{"formula": "Σ21 (111) twist grain boundary in fcc Cu", "xc": "r2SCAN", "minimum Cu-Cu distance [angstrom]": 2.34}